Formula	Symmetry	Method	net magnetization [T]	DOS spin polarization at EF [%]
cubic Mn2 Si1 Ta1	#225	r²SCAN	0.24	-100